SrTiO₃ perovskite, (001) epilayer on SrVO₃ with no strain relaxation, I4cm structure, pseudocubic coordinates with a ≤ b / DFT-LDA (remark: not checked against measurements; the cell is polar, so this may be a frozen ferroelectric's response; omits the quantum motion that keeps real SrTiO3 non-polar) / P_ionic from formal oxidation states: 11.5 μC/cm²
amorphous-phase HfO₂, θ(F) = 6.7 nm⁻², reaction Hf(C2H5)* + 3 F* → Hf vacancy + HfF3(C2H5)(g) at a top Hf atom (originally bonded to 5 F and 1 O), cell area 1.19 nm² / r2SCAN+rVV10 (remark: not checked against measurements; one patch of a glass that a learned potential made; the surface is metastable, as it has a lower form) / E_des of the etch product: 4.30 eV
solution-phase process HCl + [In(OH)₃(NH₂)]⁻ → NH₃ + [InCl(OH)₃]⁻ (solvent: water), un-ionized molecules at 1 M in pure water, without explicit solvation / ωB97M-V/SMD//B3LYP-D4 (remark: checked against only a few measurements) / free-energy change ΔG from reactants to products at 25 °C: -143.6 kJ/mol / E_el(products) − E_el(reactants): -152.2 kJ/mol
amorphous indium gallium zinc oxide with an atomic ratio of In:Ga:Zn = 5:1:3, O atom (bonded to 2 In and 2 Zn; 2.66 Å from the defect) at an O vacancy holding one H (charge +1; as H on metal; the missing O was bonded to 2 In and 1 Zn; nearest metals In at 2.1 Å, In at 2.1 Å, Zn at 2.2 Å, In at 3.2 Å and Zn at 3.2 Å) / r²SCAN (remark: not checked against measurements; a learned potential made the glass; without the cell's charged background, about 0.2 eV higher per unit of positive charge; with the core hole its sign may differ) / O 1s binding energy shift in the initial-state approximation, relative to the O mean in the pristine film: 0.05 eV / initial-state O 1s core-level binding energy shift relative to the same atom in the defect-free structure: 0.21 eV
Y₂Ni₂In in Cmmm, No. 65, crystal structure from r2SCAN, cell edges c, a, b in order of increasing length / r2SCAN+SOC + Boltzmann transport with a constant relaxation time (remark: the same calculation in r2SCAN missed its lab check on Hall coefficients for a constant mean free path; a component's sign depends on the scattering that is assumed; so anisotropic that a polycrystal's value can lie far from the mean) / ordinary Hall effect (OHE) coefficient in a weak a-axis magnetic field at 295 K (negative for electrons): -2.80 ×10⁻¹⁰ m³/C / ordinary low-field Hall coefficient R_H for B ∥ b at 295 K (negative for electrons): -0.097 ×10⁻¹⁰ m³/C / initial slope dρ_H/dB of the ordinary Hall resistivity at 295 K for B ∥ c (negative if electron-like): -1.25 ×10⁻¹⁰ m³/C / directional mean of the ordinary Hall coefficient for ω_cτ ≪ 1 at 295 K (R_H < 0 for electrons): -1.38 ×10⁻¹⁰ m³/C
gas-phase fragmentation of N₂H₄⁺ to H⁺ and neutral N₂H₃, parent molecule: hydrazine / ωB97M-V//ωB97X-D3(BJ) (remark: not checked against measurements) / 0 K dissociation energy: 9.02 eV
clean molybdenum (110) surface, reaction Hf(NMe2)4 → C8H23HfN4* + H* (by C-H scission; Hf(NMe2)4 = tetrakis(dimethylamido)hafnium) at a full inhibitor layer of aniline (bound by aniline → C6H6N* + ½ H2; 2.6 per nm²), less one molecule per cell,, supercell area of 1.54 nm² / optB88-vdW//r2SCAN+rVV10 (remark: not checked against measurements) / ΔE_TS (vs. separated reactants): -0.53 eV / E_TS − E_IS, with the adsorbed state as initial state (IS): 0.62 eV / change in transition-state energy due to the inhibitor (inhibited − uninhibited, most favorable site on each): 2.24 eV / adsorbed-product state energy with respect to the isolated reactants: -1.68 eV
isolated Nb atom on a suspended pristine 1T-TiS₂ monolayer / r2SCAN+rVV10 (remark: this method missed its lab check; a lower state that displaces an atom of the sheet isn't counted) / binding energy at the most stable site, relative to the free atom (positive = bound): 6.16 eV / ΔE at the most stable site vs. bulk Nb: 0.60 eV
diamond-cubic Ge in Fd-3m, Si on Ge's site next to Sn on Ge's site, at the measured lattice, charge 0, C3v symmetry, local vibrational mode: the 2nd highest of 2, mainly a stretch of Sn-Si / r²SCAN / ω_harm: 377 cm⁻¹ / harmonic wavenumber for a supercell of 64 lattice sites with single-k-point sampling: 366 cm⁻¹ / wavenumber ν̃ in the harmonic approximation (Si-30 replacing Si-28 on the defect's Si site): 367 cm⁻¹
amorphous indium gallium zinc oxide with an atomic ratio of In:Ga:Zn = 2:1:1, In atom (neighbours O at 2.06, 2.09, 2.11 and 2.32 Å; nearest metal Ga at 3.13 Å; 1.92 Å from the defect) with the most spin in its sphere at an O vacancy (charge +1; the missing O was bonded to 4 In; nearest metals In at 1.9 Å, In at 2.3 Å, In at 2.5 Å, In at 2.7 Å and In at 3.6 Å) / r²SCAN (remark: not checked against measurements; a learned potential made the glass; this method's Ga and In couplings were 30 to 70% too small in two measured radicals; the isotropic part lacks core polarization; this form is never the stable one in HSE06) / isotropic hyperfine interaction with the indium-115 nucleus: 2329 MHz / smallest-magnitude principal value of the ¹¹⁵In hyperfine tensor: 2251 MHz / principal hyperfine parameter A_ii of ¹¹⁵In (second largest in magnitude): 2252 MHz / ¹¹⁵In HFCC (largest-magnitude principal component): 2483 MHz
SiC in P6₃mc, No. 186, sulfur substituting for carbon at a double Shockley-type stacking fault on (0001), (6,2) in Zhdanov notation,, 4H polytype, Zhdanov symbol read towards the Si-terminated face, charge state q = 0 / r2SCAN (VASP) (remark: the charge may not stay on the guest) / relaxation volume far from the fault: 11.1 Å3
bare Cu(100) substrate, ordered monolayer of the alkyne C6H10 (R-C≡CH → RCC* + ½ H2, R = butyl), areal density 4.51 nm⁻², 2-molecule supercell / r2SCAN+rVV10 on rev-vdW-DF2 geometries (remark: not checked against measurements) / ΔE_rxn per molecule (vs uncoated surface + gas, negative if favourable): -1.65 eV / bare-substrate work function: 4.65 eV
a-Al₂O₃ functionalized with OH at 7.2 groups/nm², B atom (bonded to 3 Cl, and to O of the surface) of intact adsorbed BCl3, 0.90 nm⁻² coverage / PBEsol ΔSCF on r2SCAN+rVV10 geometries (remark: its lab check passed, but had no case like this; one small patch, and a learned potential made the glass; the surface is metastable, as it has a lower form; a bond of the surface opens) / B 1s binding energy (referenced to the vacuum level of the adsorbate-free surface, calibrated to one measured line): 198.06 eV
gas-phase bond fission of GeCl(OH)₂ yielding Ge(OH)₂ + Cl / r2SCAN-D4//ωB97X-D3(BJ) (remark: not checked against measurements) / bond cleavage energy at 0 K: 2.07 eV
wurtzite AlN with 33.3% La on the cation sublattice, (0001)-oriented film at +2% biaxial strain, single Al₃₂La₁₆N₄₈ special quasirandom structure, monodomain / r2SCAN+rVV10 / frozen-ion piezoelectric constant e33: -0.66 C/m2 / internal-strain contribution to the piezoelectric constant e33: 1.99 C/m2 / clamped-ion component C33 of the elastic tensor: 325 GPa
pristine surface of amorphous InGaZnO₄, surface Zn atom (bonded to 3 O, and to Cl of the adsorbate; 1.5 Å below the adsorbate-free surface's top heavy atom; one of 2 alike) beside reacted HCl (split into Cl (on Zn) and H (on O)), 0.86 nm⁻² coverage / r2SCAN+rVV10 (remark: one small patch, and a learned potential made the glass; other products may be lower) / shortest Zn–O bond length: 1.95 angstrom / longest Zn–O bond length: 2.05 angstrom / d(Zn–Cl_ads): 2.31 angstrom